Simulation summary

[r2SCAN] layered hexagonal (held flat) Zn0.67Mg0.33O with uncompensated vacancies on 2.08% of the O sites, stress-free, one quasi-random Zn32Mg16O47 cell (remark: not checked against measurements): a lattice parameter = 3.438 Å, c lattice parameter = 4.350 Å
[r2SCAN] amorphous indium gallium zinc oxide with an atomic ratio of In:Ga:Zn = 3:1:1, Zn atom (neighbours O at 1.97, 2.00 and 2.00 Å; H at 1.76 Å; nearest metal In at 3.08 Å; 1.76 Å from the defect) at an O vacancy holding two H (charge +2; as one H on metal and a hydroxyl; the missing O was bonded to 1 In and 3 Zn; nearest metals In at 2.0 Å, Zn at 2.1 Å, Zn at 2.3 Å, Zn at 2.8 Å and Zn at 3.1 Å) (remark: such values missed their lab check; a learned potential made the glass): QCC C_Q for Zn-67 = 20.0 MHz, electric-field-gradient (EFG) asymmetry η = 0.48
[HSE06] Al on Hf's site in a stack of amorphous HfO2 between TaN(001) electrodes with 4.8 more O per nm², 9.7 Å from the electrode's outer plane at interface 1, in the amorphous HfO2, at a site bonded to 7 O, 8.0×10¹³ per cm² (remark: one site in one model; includes a wider rearrangement of the stack; a hybrid's energy for a metal is a doubtful reference; not checked against measurements): defect formation energy with EF at the electrode's Fermi level, referenced to bulk fcc Al and hcp Hf = 0.39 eV
[HSE06 on r2SCAN+rVV10 geometries] Ge-doped wurtzite Al0.75Sc0.25N with Ge on 6.25% of cation sites and charge-compensating vacancies on 2.08% of cation sites, stress-free, one quasi-random Al32Sc12Ge3N48 cell, uniform polarization reversal through the layered hexagonal structure (remark: not checked against measurements): ferroelectric switching barrier = 137.6 meV per formula unit
[r2SCAN ΔSCF on r2SCAN+rVV10 geometries] amorphous SiO2 with a surface OH density of 4.1 nm⁻², O atom (bonded to C and Hf; one of 3 alike) of intact adsorbed Hf(OMe)4, coverage 0.69 per nm² (remark: not checked against measurements; one small patch, and a learned potential made the glass; the surface is metastable, as it has a lower form): change in oxygen 1s binding energy from that of oxygen bonded to carbon and hafnium in hafnium(IV) methoxide vapour = -0.10 eV, initial-state part of the O 1s shift (relative to O bonded to C and Hf in gaseous Hf(OMe)4) = 0.86 eV, final-state (screening) part of the O 1s shift (relative to O bonded to C and Hf in gaseous Hf(OMe)4) = -0.96 eV
[ωB97X-D3(BJ)] gas-phase oxidative-addition pathway from Ru(CH2CHCHCH2)(CO)2 + Si2H6 to Ru(CH2CHCHCH2)(SiH3)2(CO)2: Hirshfeld atomic charge on ruthenium in reactant 1 = 0.31 e, reacting Si–Si bond distance in reactant 2 = 2.33 Å, Mayer bond order for the Si-Si bond of the second reactant that undergoes reaction = 0.95, reaction-site Si charge in the second reactant from Hirshfeld population analysis = 0.2 e
[PBE0-D3(BJ)//ωB97X-D3(BJ)] reaction HfCl2(g) + e⁻ → HfCl⁺(g) + Cl⁻(g) + e⁻ (remark: not checked against measurements): 0 K thermochemical limit for the reaction = 8.65 eV
[rev-vdW-DF2] (CH3)3CN on Mo(321): adsorbate net charge from Bader charge analysis = -0.94 e, Δφ on adsorption at 1.11 nm² per adsorbate = -0.42 eV, maximum harmonic vibrational wavenumber of the adsorbate = 3006 cm^-1
[r2SCAN] near-interfacial V_O in an amorphous Al2O3/InGaZnO4 bilayer, both layers amorphous, 5.1 Å into the amorphous InGaZnO4 from interface 1, at a site bonded to 2 Ga + 2 Zn (remark: one site in one model; shallow levels aren't counted; includes a wider rearrangement of the stack; a lower structure may be missing): only stable charge state within the gap of amorphous InGaZnO4 = 2 e
[r2SCAN+rVV10] a free-standing (001) film of 6 cation layers cut from β (C2/m) Ga2O3, indexed on a 12.2 × 3.0 × 5.8 Å cell, 2×1 cell, with 1 × (3 O replaced by 2 N) on each face per 37 Å² cell (remark: not checked against measurements): mean bond distance from surface N to its 3 nearest-neighbor cations = 1.88 Å, mean Bader charge qB of μ_3-N at the surface = -1.48 e, mean bond distance from surface O to its 2 nearest-neighbor cations = 1.83 Å, mean Bader charge qB of μ_2-O at the surface = -1.20 e, mean bond distance from surface O to its 3 nearest-neighbor cations = 1.92 Å, mean Bader charge qB of μ_3-O at the surface = -1.30 e
[RPBE//rev-vdW-DF2] dissociation of adsorbed CH2OH into CHOH* and H* on Si-terminated CoSi2(111) (remark: not checked against measurements): ΔrE for separately adsorbed species = 0.17 eV
[r2SCAN + T-matrix and Boltzmann transport] bromellite (BeO), O-site As (AsO), charge -1, no free-carrier scattering, averaged over directions (remark: this method missed its lab check on dopants that give free carriers; the defect's scattering is probably a little low; the change in the bonds probably reaches beyond the atoms calculated): critical defect concentration for a 10% drop in κL at 300 K = 4.7e+18 per cm³, critical defect concentration for a 50% drop in κL at 300 K = 5.4e+19 per cm³
[harmonic transition-state theory on r2SCAN+rVV10//rev-vdW-DF2] reaction Ru(EtCp)(dmpd)* + H* → Ru(dmpd)* + EtCpH* on Ru(0001) precovered with 5.0 H per nm², 1.59 nm² cell, EtCpH: 1-ethylcyclopentadiene, dmpd: 2,4-dimethylpentadienyl (remark: the same calculation in rev-vdW-DF2 missed its lab check on clean surfaces' barriers; the search may have missed a lower arrangement of the layer; the path may rise further; only an estimate, as no saddle converged; may be too fast, as any rise to the separated fragments isn't counted): log10 of the forward rate coefficient in s⁻¹ per surface site at 200 °C, for unit coverages of the reactants = 0.0, log10 of the forward rate coefficient in s⁻¹ per surface site at 300 °C, for unit coverages of the reactants = 2.2, log10 of the forward rate coefficient in s⁻¹ per surface site at 400 °C, for unit coverages of the reactants = 3.8
[PBEsol ΔSCF on r2SCAN+rVV10 geometries] clean amorphous InGaZnO4, Cl atom (bonded to Si) of intact adsorbed SiH2Cl2, coverage 0.86 per nm² (remark: not checked against measurements; one small patch, and a learned potential made the glass; at best metastable, as a reacted form is lower): Cl 2p3/2 CLS vs. Si-bonded Cl in gas-phase SiH2Cl2 = 0.12 eV
[r2SCAN on HSE06 geometries] monoclinic HfO2 (P21/c), As on Hf's site, charge 0, spin 1/2, about C1 symmetry, nucleus: O with 3 Hf at 2.13 to 2.23 Å and 1 As at 2.28 Å, 2.28 Å from the atom with the most spin (remark: this charge is never the stable one; in a test radical the isotropic part was over 25% off the all-electron value): ¹⁷O hyperfine coupling (Axx + Ayy + Azz)/3 = -46.2 MHz, ¹⁷O anisotropic HFCC A_aniso (A∥ = A_iso + 2A_aniso) = -20.3 MHz
[ωB97M-V//ωB97X-D3(BJ)] gaseous FeOBr, name: bromooxoiron (remark: not checked against measurements; spin-contaminated): VIE = 10.62 eV